Computed values

We ran TASK on r²SCAN+rVV10 geometries on 2H-phase MoS$_2$ (P63/mmc) with 1% As-for-S substitution (dopant concentration 3.7×10²⁰ cm⁻³) (bulk layered crystal, periodic array of neutral dopants, at the undoped r2SCAN+rVV10 lattice, no spin-orbit coupling) (remark: the same calculation in HSE06 missed its lab check; the band edge that is followed isn't the host's outermost in this method) and found that its calculated change in the band gap on doping (between the host-like band edges) is -0.035 eV.
When 3C-SiC (F-43m) with Ga on 6.25% of the Si sites (3.0×10²¹ cm⁻³) (periodic array of neutral dopants, at the undoped r2SCAN lattice, no spin-orbit coupling) is calculated with r2SCAN (remark: the same calculation in HSE06 missed its lab check), the calculated change in the band gap on doping (between the host-like band edges) is 0.011 eV.
We ran HSE06 on r²SCAN geometries on 4H-SiC (P63mc) at a substitutional P doping level of 7.6×10²⁰/cm³ (1.56% of Si lattice sites) (periodic array of neutral dopants, site beside 4 C (quasi-cubic), at the undoped r2SCAN lattice, site symmetry 3m, no spin-orbit coupling) (remark: this method missed its lab check; another form is close in energy, and other methods may prefer it) and found that its calculated change in the band gap on doping (between the host-like band edges) is -0.034 eV.
When SnO2 (P42/mnm) with Ti on 2.08% of the Sn sites (5.7×10²⁰ cm⁻³) (periodic array of neutral dopants, at the undoped r2SCAN lattice, no spin-orbit coupling) is calculated with r2SCAN (remark: the same calculation in HSE06 missed its lab check), the calculated change in the band gap on doping (between the host-like band edges) is 0.053 eV.
When 3C-SiC:As (F-43m, 1.56% of C sites, [As] = 7.6×10²⁰ cm⁻³) (periodic array of neutral dopants, at the undoped r2SCAN lattice, no spin-orbit coupling) is calculated with r2SCAN (remark: the same calculation in HSE06 missed its lab check), the calculated change in the band gap on doping (between the host-like band edges) is -0.086 eV.
When SiGe (F-43m) at a substitutional Sb doping level of 7.3×10²⁰ cm⁻³ (Ge-site dopant fraction x = 3.12%) (ordered alloy, periodic array of neutral dopants, at the undoped r2SCAN lattice, no spin-orbit coupling) is calculated with r2SCAN (remark: the same calculation in HSE06 missed its lab check), the calculated change in the band gap on doping (between the host-like band edges) is -0.013 eV.
We ran LAK on r²SCAN geometries on InP (F-43m) at a substitutional Si doping level of 6.1×10²⁰ cm⁻³ (P-site dopant fraction x = 3.12%) (periodic array of neutral dopants, at the undoped r2SCAN+rVV10 lattice, no spin-orbit coupling) (remark: the same calculation in HSE06 missed its lab check) and found that its calculated change in the band gap on doping (between the host-like band edges) is -0.073 eV.
When InGaZnO$_4$ in the R3m structure with 11.1% Si occupancy of the Zn positions (dopant density 1.4×10²¹ cm⁻³) (crystal with Ga and Zn in separate layers, periodic array of neutral dopants, at the undoped r2SCAN lattice, no spin-orbit coupling) is calculated with LAK on r²SCAN geometries (remark: the same calculation in HSE06 missed its lab check), the calculated change in the band gap on doping (between the host-like band edges) is 0.042 eV.
We ran LAK on r²SCAN geometries on ZnO (P63mc) with Ge on 2.78% of the Zn sites (1.2×10²¹ cm⁻³) (periodic array of neutral dopants, at the undoped r2SCAN lattice, no spin-orbit coupling) (remark: the same calculation in HSE06 missed its lab check) and found that its calculated change in the band gap on doping (between the host-like band edges) is -0.178 eV.
We ran r2SCAN on heavily Ga-doped 4H-SiC (P6_3mc) with 2.08% substitution on the Si sublattice (1.0×10²¹ cm⁻³) (periodic array of neutral dopants, site beside 4 C (hexagonal), at the undoped r2SCAN lattice, site symmetry 3m, no spin-orbit coupling) (remark: the same calculation in HSE06 missed its lab check; another form is close in energy, and other methods may prefer it) and found that its calculated change in the band gap on doping (between the host-like band edges) is -0.010 eV.
We ran r²SCAN on r²SCAN+rVV10 geometries on bromine-doped 2H-WS$_2$ (P63/mmc) at a doping concentration of 2.3×10²¹ cm⁻³ (6.25% of S sites) (bulk layered crystal, periodic array of neutral dopants, at the undoped r2SCAN+rVV10 lattice, no spin-orbit coupling) (remark: the same calculation in HSE06 missed its lab check) and found that its calculated change in the band gap on doping (between the host-like band edges) is -0.198 eV.
We ran HSE06 on r²SCAN geometries on Si (Fd-3m) with Bi on 1.85% of the Si sites (9.2×10²⁰ cm⁻³) (periodic array of neutral dopants, at the undoped r2SCAN lattice, no spin-orbit coupling) (remark: this method missed its lab check) and found that its calculated change in the band gap on doping (between the host-like band edges) is -0.090 eV.
When heavily cadmium-doped ZnO (P63mc, 6.25% of the zinc replaced, 2.6×10²¹ dopant atoms/cm³) (periodic array of neutral dopants, at the undoped r2SCAN lattice, no spin-orbit coupling) is calculated with LAK on r²SCAN geometries (remark: the same calculation in HSE06 missed its lab check), the calculated change in the band gap on doping (between the host-like band edges) is -0.118 eV.
When Si3Ge (P-4m2) with B on 0.694% of the Si sites (2.5×10²⁰ cm⁻³) (ordered alloy, periodic array of neutral dopants, site beside 4 Si, at the undoped r2SCAN lattice, site symmetry -42m, no spin-orbit coupling) is calculated with TASK on r²SCAN geometries (remark: the same calculation in HSE06 missed its lab check; another form is close in energy, and other methods may prefer it), the calculated change in the band gap on doping (between the host-like band edges) is -0.025 eV.
When Si (Fd-3m) with Ga on 0.463% of the Si sites (2.3×10²⁰ cm⁻³) (periodic array of neutral dopants, at the undoped r2SCAN lattice, no spin-orbit coupling) is calculated with LAK on r²SCAN geometries (remark: the same calculation in HSE06 missed its lab check), the calculated change in the band gap on doping (between the host-like band edges) is -0.042 eV.
When InP (F-43m) at a substitutional Te doping level of 7.3×10²⁰ cm⁻³ (P-site dopant fraction x = 3.7%) (periodic array of neutral dopants, at the undoped r2SCAN+rVV10 lattice, no spin-orbit coupling) is calculated with LAK on r²SCAN geometries (remark: the same calculation in HSE06 missed its lab check), the calculated change in the band gap on doping (between the host-like band edges) is 0.014 eV.
When 2H-WS2 (P63/mmc) with N on 1.56% of the S sites (5.7×10²⁰ cm⁻³) (bulk layered crystal, periodic array of neutral dopants, at the undoped r2SCAN+rVV10 lattice, no spin-orbit coupling) is calculated with LAK on r²SCAN+rVV10 geometries (remark: the same calculation in HSE06 missed its lab check), the calculated change in the band gap on doping (between the host-like band edges) is -0.092 eV.
We ran LAK on r²SCAN geometries on heavily zirconium-doped β-Ga$_2$O$_3$ (C2/m) with dopants occupying 8.33% of the gallium sites (3.2×10²¹ atoms/cm³) (periodic array of neutral dopants, site beside 6 O, at the undoped r2SCAN lattice, no spin-orbit coupling) (remark: the same calculation in HSE06 missed its lab check) and found that its calculated change in the band gap on doping (between the host-like band edges) is 0.287 eV.
When monoclinic β-Ga$_2$O$_3$ (C2/m) with 2.5% of the Ga atoms replaced by Ta (9.5×10²⁰ cm⁻³) (periodic array of neutral dopants, site beside 6 O, at the undoped r2SCAN lattice, no spin-orbit coupling) is calculated with TASK on r²SCAN geometries (remark: the same calculation in HSE06 missed its lab check), the calculated change in the band gap on doping (between the host-like band edges) is 0.054 eV.
When tetragonal SnO$_2$ (P42/mnm) doped with 5.7×10²⁰ cm⁻³ Zr (2.08% of the Sn sites) (periodic array of neutral dopants, at the undoped r2SCAN lattice, no spin-orbit coupling) is calculated with LAK on r²SCAN geometries (remark: the same calculation in HSE06 missed its lab check), the calculated change in the band gap on doping (between the host-like band edges) is 0.089 eV.
When 2H-phase MoSe$_2$ (P63/mmc) with 2.08% As-for-Se substitution (dopant concentration 6.7×10²⁰ cm⁻³) (bulk layered crystal, periodic array of neutral dopants, at the undoped r2SCAN+rVV10 lattice, no spin-orbit coupling) is calculated with HSE06 on r²SCAN+rVV10 geometries (remark: this method missed its lab check), the calculated change in the band gap on doping (between the host-like band edges) is -0.100 eV.
When SiGe (F-43m) at a substitutional Tl doping level of 3.7×10²⁰ cm⁻³ (Ge-site dopant fraction x = 1.56%) (ordered alloy, periodic array of neutral dopants, at the undoped r2SCAN lattice, no spin-orbit coupling) is calculated with TASK on r²SCAN geometries (remark: the same calculation in HSE06 missed its lab check), the calculated change in the band gap on doping (between the host-like band edges) is -0.117 eV.
When heavily molybdenum-doped β-Ga$_2$O$_3$ (C2/m) with dopants occupying 4.17% of the gallium sites (1.6×10²¹ atoms/cm³) (periodic array of neutral dopants, site beside 6 O, at the undoped r2SCAN lattice, no spin-orbit coupling) is calculated with LAK on r²SCAN geometries (remark: not checked against measurements; other states lie between the host-like edges), the calculated change in the band gap on doping (between the host-like band edges) is 0.164 eV.
We ran LAK on r²SCAN+rVV10 geometries on 2H-phase WS$_2$ (P63/mmc) with 1% P-for-S substitution (dopant concentration 3.7×10²⁰ cm⁻³) (bulk layered crystal, periodic array of neutral dopants, at the undoped r2SCAN+rVV10 lattice, no spin-orbit coupling) (remark: the same calculation in HSE06 missed its lab check) and found that its calculated change in the band gap on doping (between the host-like band edges) is -0.040 eV.